First-principles data

compound	space group	case	theory	result
InGa<sub>4</sub>AsBi<sub>4</sub>	R3m	in the InGa<sub>4</sub>AsSb<sub>4</sub> lattice	DFT-HSE06	computed E<sub>gap</sub> 0.00 eV
Ga2AlP2As	Imm2	-	DFT-PBEsol	bulk modulus B<sub>0</sub> 80 GPa
lanthanum silver oxide LaAgO<sub>3</sub>	Ama2	-	DFT (LDA)	formation enthalpy -2.18 eV per atom
ScTaAl4	F-43m	-	DFT-PBEsol	mean atomic volume 16.4 Å³/atom